First-principles data

HISS gives O interstitial near the amorphous Al2O3/amorphous In3GaZn2O8 interface (depth 2.4 Å in a-In3GaZn2O8 from interface 1, q = +2: 2 Ga and 1 O neighbours, q = -2: 2 Ga and 1 Zn neighbours) (remark: one site in one model; the defect moves or rebonds away from this site; the same calculation in HSE06 missed its lab check) an E_t − E_v (+1/0), a-In3GaZn2O8 of 1.54 eV.
r2SCAN on r2SCAN+rVV10 geometries gives the reaction Si-O + H2 → Si-H + H-O of one molecule with one Si-O bond in non-crystalline MgSiO3 (one 1.62 Å bond screened for low product energy, nearest neighbours 4 O for the attacked Si and 1 Si plus 2 Mg for the leaving O, whose remaining bonds lie 91° and 170° from this one) (remark: barely checked against measurements; a learned potential made the glass; other bonds change too; probably about 0.2 eV too low, to judge by coupled cluster on molecules; the search is unsure in glasses with a metal) an E_TS (vs. free gas + empty glass) of 2.67 eV.
HSE gives the complex formed by a Ga-on-In substitution and a N-on-O substitution (GaIn–NO) in bixbyite In2O3 in Ia-3 (charge 0, spin 1/2, on the In site with 6 O at a mean 2.19 Å, about C1 symmetry, nucleus: In with 5 O at 2.10 to 2.22 Å and 1 N at 2.49 Å, 2.49 Å from the atom with the most spin) (remark: the isotropic part lacks core polarization) an indium-115 isotropic HFC constant of -198 MHz and an anisotropic ¹¹⁵In hyperfine interaction constant b (A∥ = a + 2b) of 13.4 MHz.
HSE06 on r2SCAN geometries predicts that wurtzite CdS (P6₃mc) with an Al-for-Cd substitution of 6.25%, 1.2×10²¹ per cm³ (non-SOC calculation, ordered array of charge-neutral dopants, undoped r2SCAN+rVV10 cell parameters) (remark: this method missed its lab check) has an increase in the optical gap ΔE_g,opt (undoped host, rigid bands, equal electron density) of 1.634 eV, a rigid-band conductivity effective mass of the pure host at the same free-electron density of 0.481 m0 and an unscreened Drude plasma frequency of the pure host with equivalent rigid-band electron doping of 1.89 eV.
ωB97M-V//ωB97X-D3(BJ) predicts that gaseous PdCp2 (name: bis(cyclopentadienyl)palladium) (remark: a ground state's spin is unsure) has a singlet–triplet splitting ΔE_ST (singlet minus triplet, no ZPE) of 0.07 eV.
rev-vdW-DF2 predicts that an ordered monolayer of the carboxylic acid C8H8O2 (R-COOH → RCOO* + ½ H2, R = benzyl) on clean Cu(100) (grafting density 3.94 molecules/nm², 2 per simulation cell) (remark: this kind of calculation missed its lab check; such tilts were far too large) has a mean chain tilt from the substrate normal of 56 degrees.
HSE06 on r2SCAN+rVV10 geometries predicts that monolayer Ga2S2Se in the α-In2Se3 structure with atomic sequence S–Ga–S–Ga–Se from bottom to top (relative to the polar form with its fourfold metal at the bottom, AbCaB form (both metals sixfold, middle anion centred), on the polar lattice) (remark: not checked against measurements) has a relative energy with respect to the polar structure of 588.69 meV per 5-atom cell.
r²SCAN predicts that an In atom (bonded to 6 O; 3.80 Å from the defect) at an O vacancy (charge 0; the missing O was bonded to 2 In, 1 Ga and 1 Zn; nearest metals Zn at 1.7 Å, Ga at 1.7 Å, In at 2.4 Å, In at 2.4 Å and Ga at 3.3 Å) in amorphous oxide with a metal composition of In:Ga:Zn = 4:1:1 (remark: not checked against measurements; a learned potential made the glass; with the core hole its sign may differ) has an initial-state In 1s core-level shift (CLS) from the mean In binding energy in the defect-free film of 0.55 eV and an In 1s binding energy shift without final-state effects, relative to the same atom in the absence of the defect of 0.03 eV.
HSE06 ΔSCF on r2SCAN+rVV10 geometries gives an N atom (bonded to 2 C and Zr) of intact adsorbed ZrCp(NMe2)3 on dried a-SiO2 with strained, exposed Si atoms and 1.4 free OH groups per nm² (coverage = 0.69/nm2) (remark: not checked against measurements; one small patch, and a learned potential made the glass; the surface is metastable, as it has a lower form; partly dissociated, with a bond stretched by over 18%; at best metastable, as a reacted form is lower) a N 1s core-level shift (CLS) vs. gas-phase CpZr(NMe2)3 N bonded to 2 C and Zr, mean of 3 alike atoms of 1.70 eV.
ωB97X-D3(BJ) gives the gas-phase silylation Cu(P(CH3)3)(acac) + SiH4 → Cu(P(CH3)3)(SiH3) + Hacac (Hacac: acetylacetone (enol), acac: acetylacetonate) an entropy of reaction at 298 K and 1 bar of 34.9 J/(mol K).
DD-PBE0 on HSE06 geometries gives the complex formed by a Zr-on-Hf substitution and a Cu interstitial defect (Zr_Hf–Cu_i) in m-HfO2 (charge 0, spin 1/2, about C1 symmetry, nucleus: O with 1 Cu at 1.95 Å and 3 Hf at 2.11 to 2.17 Å, 4.03 Å from the atom with the most spin) (remark: this charge is never the stable one) an isotropic hyperfine parameter a for ¹⁷O of -24.3 MHz, a ¹⁷O dipolar hyperfine coupling T (A∥ = a_iso + 2T) of -9.38 MHz, a C_Q(¹⁷O) of -2.00 MHz and a ∫(ρ↑ − ρ↓) dV over the atom's Voronoi cell of 0.057 electrons.
r²SCAN gives an O atom (bonded to 2 In and 2 Zn; 2.74 Å from the defect) at an O vacancy holding two H (charge 0; as two H on metals; the missing O was bonded to 2 In and 1 Zn; nearest metals Zn at 1.8 Å, In at 1.9 Å, In at 2.4 Å, In at 3.1 Å and Zn at 3.6 Å) in a-InZnO (In:Zn = 1:2) (remark: such values missed their lab check; a learned potential made the glass) an oxygen-17 quadrupolar coupling C_Q of -2.87 MHz and an asymmetry parameter η of the electric field gradient tensor of 0.81.